Calculated properties

Formula; Space group; Method; Result
Sc₁₂Os₃Br₁₆; P1̄, No. 2; r2SCAN+rVV10; "E_hull 32 meV per atom; E_coh 4.74 eV atom⁻¹; calculated density 4.60 g/cm3; heat of formation with spin-orbit effects included -1.513 eV atom⁻¹"
Tl₃YBi₂S₆; C2/m, No. 12; r2SCAN shifted to the HSE06 gap+SOC; "calculated blueshift of the absorption onset from the bandgap 0.49 eV; direct optical absorption onset E_onset at 10 μm⁻¹ 1.91 eV; α_direct at λ = 589 nm 17 per μm; photovoltaic efficiency limit of a 0.5 μm film from direct optical transitions 19.3 %"